formula, space group, system, theory, remark, result, lab value
ordered Hf0.5Zr0.5S2, C2/m, "nanosheet, 1 layer", PBE+D3(BJ), -, electron affinity 5.26 eV, -
Pt3Al, Pm-3m, "aluminum-site indium, 1 in 8", PBE, -, density of states within about 0.4 eV of the Fermi energy 0.621 states/eV per atom, -
3R-gallium selenide, -, "nanosheet, 1 layer", rev-vdW-DF2, -, electron affinity 4.12 eV, GaSe (phase not stated): electron affinity 3.35 eV
HfZrCN, P4/mmm, "neutral N vacancy, 32-atom cell, from the pure elements", r²SCAN, doubtful, ΔEf 3.99 eV, -
WMoS3Se, P3m1, "molybdenum-site chromium, 1 in 4", PBE+D3(BJ), doubtful, computed max. energy gap near EF 0.379 eV; computed HOMO-LUMO gap 0.379 eV, -
Te3SeO12, P-1, -, PBE+D3(BJ), -, harmonic mean of the directional hole effective masses 5.146 m₀, -
cubic copper diselenide, -, "(001)-oriented surface, 12.1 Å film", PBE, -, work function 4.93 eV, -
HfZrSi2, Pmn21, "(100) surface, 3.8 Å film", PBEsol, -, work function 4.01 eV, -
ZnS (zinc sulfide), R3m, "sulfur-site selenium (site 1 of 4), 1 in 16", PBE, -, computed max. energy gap near EF 1.940 eV; computed HOMO-LUMO gap 1.940 eV, "undoped ZnS (zincblende, F-43m): band gap 3.68 eV (300 K)"
WMo3Te5Se3, Pm, -, rev-vdW-DF2, -, computed band gap 0.75 eV, -
NiPtAs4, P21/c, "P substituting for As (next to 1 As, 2 Ni and 1 Pt), 1 in 16", PET-MAD-S 1.6 (machine-learned potential), -, substitutional energy -0.05 eV, -
Bi2Te3 (bismuth telluride), R-3m, "nanosheet, 2 layers", PBEsol+D3(BJ), -, electron affinity 4.29 eV, Bi2Te3 (R-3m): electron affinity 5.2 eV
wurtzite cadmium telluride, -, "(11-20)-oriented surface, 6.9 Å film", PBEsol+D3, -, E_surf 0.42 J/m^2, -
GaAl6As5Sb2, Cm, "neutral As-on-Sb antisite (site 2 of 2), 42-atom cell", r²SCAN, -, average outward displacement of the defect's nearest neighbors -0.149 angstrom; max. displacement of host atoms 0.152 angstrom, -
Ti4C3N, Pm-3m, "carbon-site chlorine, 1 in 12", LDA, doubtful: it includes the strain energy of another functional's geometry, substitutional energy 0.62 eV, -
Cu2InAlO4, C2/m, -, LDA, -, ΘD (elastic) 454.0 K, -
ferroelectric sodium nitrite, -, "(010)-oriented surface, 13.6 Å film", PBEsol, -, electron affinity 4.25 eV, -
PbF2, Fm-3m, "(111) surface, 10.2 Å film", HSE06@PBE, -, IP 7.62 eV, -
In4Te3, R-3m, "neutral O interstitial, 28-atom cell, In-rich", PBEsol, doubtful, ΔEf -1.89 eV, -
Ga3AsSb2, I-4m2, "(100)-oriented surface, 8.5 Å film", PBEsol+D3(BJ), -, electron affinity 3.99 eV, -
HfTiSiGeTe8, -, nanosheet, PBEsol0, doubtful, IP 5.46 eV, -
CsRbGa2S4, C2, -, PBE, -, lattice parameter a 7.756 angstrom; b-axis lattice constant 12.02 angstrom; unit-cell edge length c 5.995 angstrom; volumetric mass density 3.166 g/cm3; mean nearest-neighbour distance 2.652 angstrom; cell angle beta (conventional cell) 114.2 degrees, -
NbReSi4, C2/m, "(100)-oriented surface, 7.9 Å film", PBE, -, density of states within about 0.2 eV of the Fermi energy 0.574 states/eV per atom, -
ScGa3O6, R-3, -, PBEsol, -, volumetric mass density 5.432 g/cm3; mean nearest-neighbour distance 1.935 angstrom; lattice parameter a 5.144 angstrom; unit-cell edge length c 14.01 angstrom; mean bond length at the Ga site for 3-fold coordination 1.937 angstrom; mean bond length at the Sc site for 3-fold coordination 2.098 angstrom, -